Simulation summary

Crystal & Space group & Case & Theory & Remark & Result \\
\hline
RbLi2YCl6 & R-3 & at 6 GPa & HSE06 & - & calculated lowest direct bandgap 6.862 eV \\
BaYPd$_{2}$Ga$_{2}$ & #164 & - & GGA-PBEsol & - & incompressibility 64 GPa \\
Ni$_{2}$Ge & #194 & ε$_{biax}$ = -1% in the (0001) plane & MS-PBEl & - & electronic DOS in a window of about ±0.2 eV centered on the Fermi energy 0.589 states/eV per atom; energy relative to the unstrained structure 3.226 meV/atom; mean in-plane stress σ$_{∥}$ (positive = tensile) -4.907 GPa \\
HgInCl & #216 & - & vdW-DF2 & - & m$_{h}$* (harmonic average over directions) 0.278 mₑ \\
Pb3CdS2Se2 & R3m & - & MS2 & doubtful & electron effective mass 0.17 mₑ \\
TiSnS$_{4}$ & #82 & - & mBEEF & - & electron effective mass 0.71 mₑ \\
Na$_{2}$MgSiSe$_{4}$ & #121 & fixed Na$_{2}$CdSiSe$_{4}$ cell & r²SCAN & - & mean distance to the closest neighbouring atom 2.554 Å; average distance from the Mg site to its 4 nearest neighbors 2.643 Å \\
Cu$_{2}$GeS$_{2}$Se & #44 & ε$_{biax}$ = -0.5% in the (001) plane & WC & - & electronic DOS in a window of about ±0.2 eV centered on the Fermi energy 0.060 states/eV per atom \\